First-principles data

Calculations on the reaction CH3CH* → CH3* + CH* on Ru(10-11) with r²SCAN+rVV10//rev-vdW-DF2 (remark: the same calculation in rev-vdW-DF2 missed its lab check) yield an intrinsic activation energy of the surface step, from the adsorbed reactant of 0.99 eV.